Computed values

When ScSb2O4Cl (P4/mmm) is calculated with PBEsol, the ΘD (elastic) is 415.7 K. We ran MACE-MPA-0 (machine-learned potential) on CoMgC4N4Se4 (I-4) (remark: without LO-TO splitting) and found that its ω_max(Γ) is 2136 cm-1. We ran r²SCAN+rVV10 on NbRhNi2 (P4/mmm) and found that its enthalpy of formation is -0.37 eV per atom. When Cu3NiAl6 (Amm2) is calculated with PBEsol+DMFT, the theoretical energy gap is 0.00 eV. We ran PET-OMat-S (machine-learned potential) on Mo4NbAl3 (P4/mmm) and found that its average volume per atom is 15.9 Å^3/atom. We ran MACE-MPA-0 (machine-learned potential) on Co5Mo (Cmmm) (+1.5% biaxial strain in the (100) plane) and found that its average volume per atom is 11.6 Å^3/atom. We ran HSE06 on Ir7Ge3Si (P-6m2) and found that its average volume per atom is 15.0 Å^3/atom. We ran r2SCAN on HgCdSTe (P3m1) (+1.5% biaxial strain in the (11-20) plane) and found that its lowest zone-center optical phonon frequency (negative if imaginary) is 26.81 cm-1. We ran OFR2 on RuTiBaO6 (P-31m) (at 1.5 GPa) and found that its DOS near EF (about ±0.4 eV) is 0.772 states/eV per atom. We ran LDA on CoUP2 (P4/nmm) (+3% uniaxial strain along [001]) (remark: doubtful) and found that its energy difference ΔE with respect to the unstrained lattice is 3.212 meV atom⁻¹ and its uniaxial stress (+ tensile, − compressive) is 1.748 GPa. We ran revTPSS on TaWAl6 (C2/m) and found that its DOS near EF (about ±0.2 eV) is 0.407 states/eV per atom. We ran MACE-MPA-0 (machine-learned potential) on Hg2Zn3Se3Te2 (Cm) and found that its average volume per atom is 28.7 Å^3/atom. When Pb3Ca (Pm-3m) (-3% biaxial strain in the (001) plane, other dimensions held) is calculated with PBEsol (remark: without LO-TO splitting), the ω_max(Γ) is 172 cm-1. When TaZr5Si4 (P4/m) (+1.2% biaxial strain in the (001) plane) is calculated with r2SCAN, the average volume per atom is 18.4 Å^3/atom. We ran HSE06 on Ga2In3P2As3 (Imm2) (-2.4% biaxial strain in the (010) plane) and found that its perpendicular strain ε⊥ along the (010) normal is 1.571 %. When ZrPd2Ga (P63/mmc) is calculated with HSE06 (remark: doubtful: it includes the strain energy of another functional's geometry), the enthalpy of formation is -0.91 eV per atom. When Ni3Co2Si10 (Immm) (+2.4% biaxial strain in the (001) plane) is calculated with r2SCAN, the distance from Si to its farthest first-shell neighbor is 2.800 angstrom and the perpendicular strain ε⊥ along the (001) normal is -1.661 %. When PdNiCo2 (P4/nmm) is calculated with LDA (remark: without LO-TO splitting), the ω_max(Γ) is 283 cm-1. We ran PET-OMAD-S+D3(BJ) (machine-learned potential) on Zn4HgCdSe6 (P3m1) and found that its average volume per atom is 23.5 Å^3/atom. We ran MACE-MPA-0 (machine-learned potential) on Nb2Re7 (P-3m1) and found that its average volume per atom is 15.6 Å^3/atom. When La2SeO5 (Aem2) is calculated with MACE-MPA-0+D3(BJ) (machine-learned potential), the average volume per atom is 16.5 Å^3/atom. We ran rSCAN on Tl2PdNaF6 (I4/mmm) and found that its DOS near EF (about ±0.2 eV) is 0.507 states/eV per atom. We ran HSE06+D3 on In2AlSe3 (P1) (+1.2% uniaxial strain along [010]) and found that its average volume per atom is 28.6 Å^3/atom. When GdRhP (I41md) is calculated with PBEsol, the enthalpy of formation is -1.30 eV per atom. When Gd2CN2O2 (P-3m1) (+0.75% biaxial strain in the (0001) plane) is calculated with HSE06+BSE (remark: doubtful), the lowest direct exciton binding energy is 0.677 eV and the refractive index at 589 nm including excitonic effects is 2.055. When NbNaF3 (Imma) is calculated with LDA (remark: doubtful: a missing or small moment may come from starting with too little spin, or none), the DOS near EF (about ±0.2 eV) is 0.646 states/eV per atom. We ran r2SCAN on TiZr4LuGe4 (P4/m) and found that its DOS near EF (about ±0.2 eV) is 0.865 states/eV per atom, its shear modulus (VRH average) is 77.60 GPa, its Hill-averaged Young's modulus is 191.9 GPa, its C11 is 223.2 GPa, its C12 is 73.18 GPa and its C13 is 76.06 GPa. When Sn2TiLiO6 (I4/m) is calculated with LDA, the theoretical energy gap is 0.00 eV. We ran PBEsol on Na2LaScTe4 (P2/m) and found that its enthalpy of formation is -1.24 eV per atom. When Cu2Pd8Fe (C2/m) (+1% biaxial strain in the (001) plane) is calculated with PBEsol, the distance from Fe to its farthest first-shell neighbor is 2.738 angstrom and the perpendicular strain ε⊥ along the (001) normal is -0.969 %. When Zr3Ta4C7 (R3m) (-3% biaxial strain in the (0001) plane) is calculated with r2SCAN, the perpendicular strain ε⊥ along the (0001) normal is 1.863 %. When ZnO2 (Pa-3) is calculated with HSE06, the theoretical minimum direct energy gap is 4.579 eV.